Computed values

Formula	Case	Method	Remark	Shortest bond from adsorbate N to surface Mo [Å]	Shortest bond from adsorbate O to surface Mo [Å]	Largest change in N-O bond length on adsorption [Å]
NO adsorbed on Mo(110)-(2×1)-O with 0.5 ML O in threefold hollows	coverage 0.89 per nm², intact	r²SCAN+rVV10	a bond of the surface opens	2.00	2.02	0.214